Calculations on Tc on Al's site in α-Al2O3 [R-3c] (charge 0, spin 1, about C1 symmetry, nucleus: Al with 6 O at 1.85 to 1.98 Å, 3.51 Å from the atom with the most spin) with HSE06 hybrid DFT (remark: the isotropic part lacks core polarization) yield an isotropic hyperfine parameter a for ²⁷Al of 5.56 MHz and a b(²⁷Al) = (A∥ − A_iso)/2 of 0.76 MHz.

With r2SCAN on HSE06 geometries, we obtain for Al_Si–Sn_Si in alpha-quartz SiO2 [P3221] (charge +1, spin 1, about C1 symmetry, nucleus: Al with 4 O at 1.67 to 1.81 Å, part of the defect, 1.81 Å from the atom with the most spin) (remark: HSE06, which gave the structure, may spread the hole too far; the isotropic part lacks core polarization) an isotropic hyperfine parameter a for ²⁷Al of -26.4 MHz and a b(²⁷Al) = (A∥ − A_iso)/2 of -0.49 MHz.

With r2SCAN on HSE06 geometries, we obtain for Zr_Al–Vac_N in AlN (charge -1, spin 1/2, about Cs symmetry, nucleus: Al with 4 N at 1.87 to 1.90 Å, 5.3 Å from the atom with the most spin, mean of 2 alike) (remark: the isotropic part lacks core polarization) an isotropic hyperfine parameter a for ²⁷Al of 30.1 MHz and a b(²⁷Al) = (A∥ − A_iso)/2 of 1.95 MHz.

With HSE06 hybrid DFT, we obtain for Al_Hf–Ti_Hf in monoclinic HfO2 (charge 0, spin 1/2, about C1 symmetry, nucleus: Al with 6 O at 1.85 to 2.10 Å, part of the defect, 2.1 Å from the atom with the most spin) (remark: a lower, rearranged state exists; the isotropic part lacks core polarization) an isotropic hyperfine parameter a for ²⁷Al of -15.0 MHz and a b(²⁷Al) = (A∥ − A_iso)/2 of 0.86 MHz.

Calculations on Al_C–Al_C in diamond (C) (charge +1, spin 1/2, about Cs symmetry, nucleus: Al with 9 C at 1.78 to 2.13 Å and 1 Al at 2.19 Å, part of the defect, 3.56 Å from the atom with the most spin) with HSE06 hybrid DFT (remark: the isotropic part lacks core polarization) yield an isotropic hyperfine parameter a for ²⁷Al of -6.67 MHz and a b(²⁷Al) = (A∥ − A_iso)/2 of 1.55 MHz.